According to PBE, MgCr2O4 (space group Cmc21) (-1% uniaxial strain along [001]) has a net magnetic moment μ of 0.0 μB per atom. At the MACE-MPA-0 (machine-learned potential) level, NbInO₄ (space group #65) shows a ΔH_f of -2.3 eV atom⁻¹. According to PBE+D3(BJ), Janus SnSSe (space group #156) has a unit cell dimension a of 3.753 Å, a cell length c of 5.907 Å, a D_calc of 5.293 g/cc and an average nearest-neighbor distance of 2.643 Å. According to PBEsol, CoFe₃B₄ (space group #6) (uniaxial strain ∥ [001]: +2%, transverse dimensions constant) has a DOS within ~0.2 eV of E_F of 0.699 states/eV per atom, a spin polarization near E_F of -72.02 %, a maximum local spin moment of 1.261 Bohr magnetons, a strain energy per atom of 3.649 meV per atom and a uniaxial stress σ (positive in tension) of 7.641 GPa. According to PBE, an atomically thin sheet of MoTaSe₄ (uniaxial strain ε_yy = -1.5%, y in-plane and ⊥ shortest lattice vector) has an electron work function of 5.4 eV. According to MACE-MPA-0 (machine-learned potential), GeZn₂PSb (space group #99) (under 6 GPa) has a V/N of 20 Å³/atom. At the r²SCAN level, NbLi₂AsO₆ (space group #146) (remark: doubtful) shows a directional harmonic mean hole mass ⟨1/m_h*⟩⁻¹ of 3.528 m₀. When VC (Fm-3m) is measured, the Poisson's ratio is 0.22 (298 K). According to LDA, rock-salt VC has a c44 of 200.8 GPa, a Poisson's ratio ν_H in the Hill approximation of 0.223, an isotropic aggregate V_P of 10.40 km/s, a transverse wave speed c_T in a polycrystalline solid of 6.206 km/s and a Debye temperature from elastic constants of 999.2 K. At the SevenNet-l3i5+D3(BJ) (machine-learned potential) level, CuSbF₂Br₂ (space group #31) shows a ΔH_f of -1.2 eV atom⁻¹. At the PBE+U level, AuMnK₄O₅ (space group #63) shows a ΔH_f of -1.5 eV atom⁻¹. At the Stillinger-Weber (force field) level, ZnHg₂S₂Se (space group #156) (-3% uniaxial deformation along [1-100]) (remark: without LO-TO splitting) shows a highest-frequency Γ mode without LO–TO splitting of 427 cm⁻¹. When Bi2Pt (pyrite, Pa-3) is measured, the density is 13.526 g/cm³ (298 K). According to r²SCAN, Bi₂Pt (space group #164) has a D_calc of 12.26 g/cc, an average nearest-neighbor distance of 2.769 Å, a unit cell dimension a of 4.166 Å, a cell length c of 5.525 Å and a shortest distance between platinum and a neighbouring atom of 2.769 Å.